First-principles data

optB86b-vdW predicts that two-layer HfS$_2$ with antiparallel alignment and atomic planes ordered AbC AcB from bottom to top (P$_⊥$ = 2 GPa, sites bottom → top, anions uppercase) (remark: not checked against measurements) has an electrostatic potential difference (vacuum above minus vacuum below) of 50.1 mV, an interlayer shear mode (SM) frequency for rigid layers of 18.4 1/cm, a layer-breathing mode (LBM) frequency for rigid layers of 43.4 1/cm and a difference in mean electrostatic potential at the atomic sites (upper layer minus lower) of 37.9 mV.

RPBE on rescaled r2SCAN geometries predicts that a freestanding (110) thin film (t = 1.13 nm) of cubic aluminum (Al) [Fm-3m, No. 225] (d = 8 ML, current parallel to [001], T = 300 K) (remark: not checked against measurements) has a ballistic Landauer conductance per width of 18.8 G₀/nm, an area-normalized ballistic conductance of 1.27 ×10¹⁵ S/m², a conductance per unit cross section relative to bulk in the ballistic limit of 0.829 and a conductivity normalised by its bulk value at the same constant τ of 0.711.